{"formula": "amorphous SiO₂ with 4.1 OH/nm²", "case": "tricarbonyl(trimethylenemethane)ruthenium adsorbed on a full inhibitor layer of phenol (bound by phenol + OH* → C6H5O* + H2O; 4.1 per nm²), 1.45 nm² periodic slab, gas held at 10 Pa", "xc": "transition-state theory on HSE06-D3(BJ)//r²SCAN+rVV10", "remark": "not checked against measurements; one patch of a glass that a learned potential made; the slab has a lower form; with estimated vibrations", "log10(θ) at adsorption-desorption equilibrium for the intact molecule, 250 °C, reactions ignored": -9.2}
{"formula": "bare Ru(0001)", "case": "bis(cyclopentadienyl)dimethylhafnium adsorbed on a full inhibitor layer of aniline (bound by aniline → C6H6N* + ½ H2; 1.9 per nm²), 1.57 nm² cell", "xc": "rev-vdW-DF2//r²SCAN+rVV10", "remark": "not checked against measurements", "adsorption energy for molecular (undissociated) adsorption, negative if favorable [eV]": -0.72}
{"formula": "bare TiN(100)", "case": "Mo(CO)6 adsorbed on a full inhibitor layer of 1,2,4-triazole (bound by triazole → C2H2N3* + ½ H2; 5.6 per nm²), less one molecule per cell,, 1.78 nm² cell", "xc": "transition-state theory on rev-vdW-DF2//r²SCAN+rVV10", "remark": "not checked against measurements; with estimated vibrations", "Arrhenius Ea for molecular desorption at 250 °C [eV]": 0.55, "log10 of the molecular desorption rate constant in s⁻¹ at 150 °C": 9.8, "log10 of the molecular desorption rate constant in s⁻¹ at 250 °C": 11.1, "log10 of the molecular desorption rate constant in s⁻¹ at 350 °C": 12.0}
{"formula": "W(110) (clean surface)", "case": "reaction [C5H7O2]* + WF6 → F* + [C5H7O2]WF5* at a full inhibitor layer of acetylacetone (enol) (bound by Hacac → C5H7O2* + ½ H2; 2.7 per nm²), 1.48 nm² periodic slab, gas held at 10 Pa", "xc": "transition-state theory on rev-vdW-DF2//r²SCAN+rVV10", "remark": "not checked against measurements; the adsorbed precursor is ionized, so this holds only at about one per cell; with estimated vibrations", "Arrhenius parameter Ea for the rate constant from the adsorbed state at 400 °C [eV]": 1.66, "log10 of the first-order rate constant for reaction of the adsorbed species, in s⁻¹, at 400 °C": -1.4, "log10 of forward reaction events per site per second at 400 °C, disregarding the reverse reaction": -9.0}
{"formula": "ZnO(0001) (wurtzite, hydroxylated, bridging OH 5.6/nm²)", "case": "tetrakis(dimethylamido)hafnium adsorbed on a full inhibitor layer of aniline (bound by aniline + OH* → C6H6N* + H2O; 4.9 per nm²), less one molecule per cell,, 1.44 nm² supercell", "xc": "transition-state theory on optB88-vdW//r²SCAN+rVV10", "remark": "not checked against measurements; the polar slab has an unscreened field; with estimated vibrations", "log10 of the molecular desorption rate constant in s⁻¹ at 150 °C": 9.4, "log10 of the molecular desorption rate constant in s⁻¹ at 250 °C": 11.3, "log10 of the molecular desorption rate constant in s⁻¹ at 350 °C": 12.5}
{"formula": "amorphous Al2O3 with 7.2 F per nm²", "case": "reaction F* + MoCl5 → Cl* + MoFCl4, 1.11 nm² cell", "xc": "HSE06-D3(BJ)//r²SCAN+rVV10", "remark": "r2SCAN+rVV10 missed its lab check on barriers; one patch of a glass that a learned potential made; other bonds change too; the slab has a lower form", "transition-state level, with the zero of energy at the separated reactants [eV]": -1.54}
{"formula": "amorphous HfO₂ with 6.7 OH/nm²", "case": "reaction C5H10F3OSi* + H* → C5H11F3OSi at a full inhibitor layer of (dimethylamino)dimethyl(3,3,3-trifluoropropyl)silane (bound by SiMe2(C2H4CF3)(NMe2) + H* → SiC5H10F3* + C2H7N; 1.7 per nm²), 1.19 nm² supercell", "xc": "transition-state theory on HSE06-D3(BJ)//r²SCAN+rVV10", "remark": "r2SCAN+rVV10 missed its lab check on layers' densities and losses; one patch of a glass that a learned potential made", "base-10 logarithm of the per-site net rate in s⁻¹ at 150 °C, assuming no competing reactions": -7.2, "base-10 logarithm of the per-site net rate in s⁻¹ at 250 °C, assuming no competing reactions": -2.1, "base-10 logarithm of the per-site net rate in s⁻¹ at 350 °C, assuming no competing reactions": 1.3, "base-10 logarithm of the per-site net rate in s⁻¹ at 450 °C, assuming no competing reactions": 3.8}
{"formula": "amorphous MoO3 with 4.1 OH per nm² (a model of molybdenum's native oxide)", "case": "reaction C4H9S* + H2 → BuSH + H* at a full inhibitor layer of butanethiol (bound by BuSH + OH* → C4H9S* + H2O; 4.1 per nm²), 1.46 nm² cell, gas at 10 Pa", "xc": "transition-state theory on rev-vdW-DF2//r²SCAN+rVV10", "remark": "r2SCAN+rVV10 missed its lab check on layers' densities and losses; a lower path may exist; one patch of a glass that a learned potential made; the loss may only thin the layer", "base-10 logarithm of the per-site net rate in s⁻¹ at 150 °C, assuming no competing reactions": -14.0, "base-10 logarithm of the per-site net rate in s⁻¹ at 250 °C, assuming no competing reactions": -10.9, "base-10 logarithm of the per-site net rate in s⁻¹ at 350 °C, assuming no competing reactions": -8.7, "base-10 logarithm of the per-site net rate in s⁻¹ at 450 °C, assuming no competing reactions": -7.1}
{"formula": "Pt(111) (clean surface)", "case": "MoO2Cl2 adsorbed on a full inhibitor layer of acetic acid (bound by AcOH → C2H3O2* + ½ H2; 7.2 per nm²), 1.67 nm² supercell", "xc": "transition-state theory on r²SCAN+rVV10", "remark": "not checked against measurements; with estimated vibrations", "Arrhenius Ea for molecular desorption at 400 °C [eV]": 0.47, "log10 of the pre-exponential factor for molecular desorption in s⁻¹ at 400 °C": 16.4, "log10 of the molecular desorption rate constant in s⁻¹ at 250 °C": 11.9, "log10 of the molecular desorption rate constant in s⁻¹ at 400 °C": 12.9}
{"formula": "Rh(111) (clean surface)", "case": "reaction [C6H6N]* + Ru(tmm)(CO)3 → [C6H6N]Ru(tmm)(CO)2* + CO (Ru(tmm)(CO)3 = tricarbonyl(trimethylenemethane)ruthenium) at a full inhibitor layer of aniline (bound by aniline → C6H6N* + ½ H2; 3.0 per nm²), 0.99 nm² supercell", "xc": "r²SCAN+rVV10", "remark": "an unconfirmed saddle; r2SCAN+rVV10's magnetism here may be an artefact", "Bader partial charge on the reacting N atom in the transition-state structure [e]": -1.19, "Bader partial charge on the reacting Ru atom in the transition-state structure [e]": 0.90, "Bader partial charge on the reacting C atom in the transition-state structure [e]": 1.11}
{"formula": "bare TaN(100), cubic phase, distorted", "case": "reaction aniline → C6H6N* + H* (by C-H scission, on the surface's metal atoms), 1.54 nm² supercell", "xc": "r²SCAN+rVV10", "remark": "not checked against measurements; a structure isn't fully relaxed; the ideal slab's distortion is peculiar to this cell", "reaction energy from the separated reactants to the adsorbed products, with the surface annealed [eV]": -2.50}
{"formula": "amorphous Si3N4 with 4.3 NH2 and 4.3 NH per nm²", "case": "bis(hexafluoroacetylacetonato)copper adsorbed, 2.33 nm² cell", "xc": "transition-state theory on optB88-vdW//r²SCAN+rVV10", "remark": "not checked against measurements; a lower, reacted state exists; one patch of a glass that a learned potential made; the slab has a lower form", "Arrhenius Ea for molecular desorption at 250 °C [eV]": 1.76, "log10 of the molecular desorption rate constant in s⁻¹ at 150 °C": -2.0, "log10 of the molecular desorption rate constant in s⁻¹ at 250 °C": 2.0, "log10 of the molecular desorption rate constant in s⁻¹ at 350 °C": 4.7, "log10 of the molecular desorption rate constant in s⁻¹ at 450 °C": 6.6}
{"formula": "amorphous TiO₂ with 4.1 OH/nm²", "case": "reaction O-H* + TiCl4 → O-TiCl3* + HCl at a full inhibitor layer of acetylacetone (enol) (bound by Hacac + OH* → C5H7O2* + H2O; 2.0 per nm²), less one molecule per cell,, 1.46 nm² periodic slab, gas held at 10 Pa", "xc": "transition-state theory on optB88-vdW//r²SCAN+rVV10", "remark": "not checked against measurements; one patch of a glass that a learned potential made; with estimated vibrations", "Arrhenius parameter Ea for the rate constant from the adsorbed state at 250 °C [eV]": 0.51, "log10 of the first-order rate constant for reaction of the adsorbed species, in s⁻¹, at 250 °C": 8.2, "lg(k_rev/s⁻¹), T = 250 °C": 8.7, "Arrhenius-form activation energy for release of the gaseous product from the surface at 250 °C [eV]": 0.31, "log10 of the desorption rate constant of the gaseous product in s⁻¹ at 250 °C": 12.2, "log10 of the reaction probability per surface collision at 250 °C": -0.2}
{"formula": "bare TiSi₂ (C54) (001)", "case": "reaction [C2H6N]* + Ru(tmm)(CO)3 → [C2H6N]Ru(tmm)(CO)2* + CO (Ru(tmm)(CO)3 = tricarbonyl(trimethylenemethane)ruthenium) at a full inhibitor layer of bis(dimethylamino)dimethylsilane (bound by SiMe2(NMe2)2 → SiC4H12N* + C2H6N*; 1.3 per nm²), 1.57 nm² periodic slab, gas held at 10 Pa", "xc": "transition-state theory on r²SCAN+rVV10", "remark": "not checked against measurements; a higher saddle may lie on the way; from a constrained structure, not a true saddle; the constraint may raise the top; the slab has a lower form; the true top may be higher; with estimated vibrations", "base-10 logarithm of the per-site net rate in s⁻¹ at 150 °C, assuming no competing reactions": -36.2, "base-10 logarithm of the per-site net rate in s⁻¹ at 250 °C, assuming no competing reactions": -27.0}
{"formula": "amorphous WO3 with 4.1 OH per nm² (a model of tungsten's native oxide)", "case": "reaction Ru(chd)(CO)3 → Ru(chd)(CO)2* + CO (Ru(chd)(CO)3 = tricarbonyl(1,3-cyclohexadiene)ruthenium), 1.46 nm² cell", "xc": "r²SCAN+rVV10", "remark": "one patch of a glass that a learned potential made", "length of the new Ru-O bond in the product [Å]": 2.17}
{"formula": "hydroxylated hexagonal La₂O₃(0001) (10.0 OH/nm²)", "case": "tetrakis(dimethylamido)hafnium adsorbed on a full inhibitor layer of butanethiol (bound by BuSH + OH* → C4H9S* + H2O; 5.8 per nm²), 1.20 nm² periodic slab, gas held at 10 Pa", "xc": "transition-state theory on rev-vdW-DF2//r²SCAN+rVV10", "remark": "not checked against measurements; the slab has a lower form; the surface has many forms, and lower ones may exist; with estimated vibrations", "log10(θ) at adsorption-desorption equilibrium for the intact molecule, 250 °C, reactions ignored": -10.8}
{"formula": "clean (110)-oriented NiAl surface", "case": "reaction [C4H9S]* + HfCl4 → Cl* + [C4H9S]HfCl3 at a full inhibitor layer of butanethiol (bound by BuSH → C4H9S* + ½ H2; 6.5 per nm²), 0.92 nm² supercell", "xc": "r²SCAN+rVV10", "remark": "not checked against measurements", "ΔEr for forming the adsorbed products from the non-interacting reactants [eV]": 0.08}
{"formula": "Si(100)-(2×1):OH,H (one pair per dimer, OH confined to one side of the dimer row)", "case": "reaction Si-H* + MoCl5 → Si-MoCl4* + HCl, 1.18 nm² supercell", "xc": "r²SCAN+rVV10", "remark": "not checked against measurements", "ΔEr for forming the adsorbed products from the non-interacting reactants [eV]": -0.51, "overall energy change of reaction from isolated reactants to isolated products [eV]": -0.51}
{"formula": "Ir(111) (clean surface)", "case": "reaction Ru(EtCp)2 → Ru(EtCp)* + EtCp* (Ru(EtCp)2 = bis(ethylcyclopentadienyl)ruthenium) at a full inhibitor layer of (dimethylamino)trimethylsilane (bound by SiMe3(NMe2) → SiC5H14N* + ½ H2; 1.9 per nm²), less one molecule per cell,, 1.59 nm² periodic slab, gas held at 10 Pa", "xc": "transition-state theory on optB88-vdW//r²SCAN+rVV10", "remark": "not checked against measurements; from a constrained structure, not a true saddle; with estimated vibrations", "Arrhenius parameter Ea for the rate constant from the adsorbed state at 250 °C [eV]": 0.51, "log10 of the first-order rate constant for reaction of the adsorbed species, in s⁻¹, at 250 °C": 7.8, "lg(k_rev/s⁻¹), T = 250 °C": 5.7, "log10 of forward reaction events per site per second at 250 °C, disregarding the reverse reaction": 4.1}
{"formula": "wurtzite CoO(0001) with 5.7 bridging OH per nm² (a model of native cobalt oxide)", "case": "reaction Ru(cymene)(chd) → C16H21Ru* + H* (by C-H scission, and then H2O leaves to the gas, taking the surface's OH with it; Ru(cymene)(chd) = (1,3-cyclohexadiene)(p-cymene)ruthenium), 1.40 nm² supercell", "xc": "r²SCAN+rVV10", "length of the new H-O bond in the product [Å]": 0.97, "length of the new C-Co bond in the product [Å]": 2.04}